First-principles data

bcc Mo Σ5 (001) twist grain boundary containing Ag, 0.99 nm² per solute atom by DFT-r2SCAN (remark: this method missed its lab check) => min E_seg vs. substitutional solute in bulk Mo (E_seg < 0: segregation favored) -0.98 eV